Calculated properties

Formula	Space group	Case	Theory	Remark	Result
orthorhombic yttrium nickel germanide (Y2NiGe6)	No. 38	(010) facet, 4.0 Å thick layer	DFT (r2SCAN)	-	mean distance to the closest neighbouring atom 2.506 Å; extent of the slab's atomic coordinates along the surface normal 3.435 Å; shortest interatomic contact 2.293 Å
tetragonal InAl2NP2	No. 119	(100) facet, 5.6 Å thick layer	DFT-PBEsol	-	VBM depth below vacuum 4.71 eV
monoclinic La6RhP2S3	No. 12	neutral vacancy on the sulfur sublattice (site 2 of 2), 36-atom supercell, referenced to the pure elements	DFT-PBEsol	-	defect formation enthalpy ΔHf 4.87 eV
monoclinic magnesium silver indium sulfide (Mg2AgInS4)	No. 8	(010) facet, 10.1 Å thick layer	hybrid DFT (HSE06)	-	surface energy σ 0.47 J/m^2
tetragonal intermetallic Ti2Pt9In	No. 123	-	DFT-PBEsol	-	mean atomic volume 15.2 Å³ per atom
tetragonal intermetallic Co2AgCu	No. 139	(100) facet, 7.1 Å thick layer	DFT-PBEsol	-	vacuum work function 4.55 eV
tetragonal intermetallic Mg6CuZn	No. 139	(100) facet, 6.6 Å thick layer	HISS	doubtful: it includes the strain energy of another functional's geometry	surface energy σ 0.80 J/m^2
hexagonal strontium zinc aluminum silicide (Sr4Zn2AlSi5)	No. 187	neutral strontium self-interstitial, 36-atom supercell, referenced to the pure elements	hybrid DFT (HSE06)	doubtful: it includes the strain energy of another functional's geometry	defect formation enthalpy ΔHf 2.52 eV
tetragonal magnesium tin selenide (Mg3SnSe4)	No. 121	(100) facet, 6.1 Å thick layer	r2SCAN+D3(BJ)	-	VBM depth below vacuum 5.46 eV
HfZrAsP	P-6m2	(11-20) surface, 7.4 Å film	hybrid DFT (HSE06)	-	computed band-gap energy 0.00 eV
intermetallic NbW	-	film, in (111) orientation,, ca. 7 Å thick, outermost niobium exchanged for tantalum	AM05	-	computed band-gap energy 0.00 eV
hexagonal intermetallic Mn3Sn	No. 194	bismuth on the tin site, 1 in every 6 substituted	DFT-PBEsol	-	unit-cell edge length a 5.390 Å; lattice constant c 4.254 Å; average nearest-neighbor distance at the 12-coordinate dopant site 2.741 Å; ΔV_atom/V_atom 1.019 %
trigonal ordered Al0.5Ga0.5N	No. 156	neutral vacancy on the aluminum sublattice (site 1 of 2), supercell of 32 atoms	DFT-PBEsol	doubtful: two programs disagree under PBEsol	total magnetization of the cell 1 μB
monoclinic FrAgSnCl2F4	No. 5	-	hybrid DFT (HSE06)	-	formation enthalpy -2.03 eV per atom
monoclinic NbI3Br	No. 12	-	HSE06+D3	-	mean separation ⟨d⟩ between niobium and its 7 closest neighbors 2.774 Å
WMo10	C2/m	(100) surface, 4.8 Å film	DFT-PBEsol	-	vacuum work function 4.28 eV
cubic hafnium vanadium fluoride (HfVF6)	No. 225	neutral vacancy on the fluorine sublattice, supercell of 32 atoms	TM	-	total magnetization of the cell 13 μB; largest atomic spin magnetic moment 2.800 μB
hexagonal Y3CBi	No. 194	(10-10) facet, 5.8 Å thick layer	SevenNet-l3i5 (machine-learned potential)	-	surface energy σ 0.35 J/m^2
tetragonal intermetallic MoFe4	No. 87	-	DFT-PBEsol	-	average DOS within approximately ±0.2 eV of the Fermi level 0.732 states/eV per atom; spin polarization near the Fermi level 8.90 %; largest atomic spin magnetic moment 2.183 μB
monoclinic calcium yttrium selenide (CaY5Se6)	No. 12	-	DFT (r2SCAN)	-	formation enthalpy -2.07 eV per atom
rhombohedral lanthanum iridium arsenide (LaIrAs2)	No. 166	(11-20) facet, 6.1 Å thick layer	DFT (r2SCAN)	-	average DOS within approximately ±0.2 eV of the Fermi level 0.607 states/eV per atom
BaPdS2	Cmcm	(110) surface, 11.3 Å film	DFT-PBEsol	-	computed minimum direct energy gap 0.454 eV
orthorhombic intermetallic Ba4Ag3Ga	No. 25	neutral vacancy on the barium sublattice (next to 6 Ag and 1 Ga), 32-atom supercell, referenced to the pure elements	MS-B86bl	doubtful: it includes the strain energy of another functional's geometry	defect formation enthalpy ΔHf 1.48 eV
monoclinic hafnium zirconium vanadium sulfide (Hf2Zr2VS10)	No. 12	neutral sulfur self-interstitial, 30-atom supercell, referenced to the pure elements	PET-OMat-S (machine-learned potential)	doubtful: it includes the strain energy of another functional's geometry	defect formation enthalpy ΔHf 1.18 eV